rev-vdW-DF2 predicts that the reaction Al(iPr-amd)Cl₂* → AlCl₂* + iPr-amd* on Al-terminated NiAl(100) (iPr-amd: N,N'-diisopropylacetamidinate) (remark: the barrier may be far too high, as the path may not begin at the reactant's lowest pose) has an Al–N distance in the transition state, breaking bond of 2.54 angstrom, a transition-state imaginary-mode wavenumber with immobile slab atoms, sign dropped of 84 cm-1, a Bader charge on the adsorbate in the transition state (net) of -1.82 e and a zero-point vibrational energy correction to the forward reaction barrier of 0.05 eV.

rev-vdW-DF2 gives the reaction Al(N(CH3)2)(Cp)* → Al(Cp)* + N(CH3)2* on Al-terminated D023-ZrAl3(110) an Al–N distance in the transition state, breaking bond of 3.06 angstrom, a transition-state imaginary-mode wavenumber with immobile slab atoms, sign dropped of 54 cm-1, a Bader charge on the adsorbate in the transition state (net) of -0.76 e and a zero-point vibrational energy correction to the forward reaction barrier of -0.03 eV.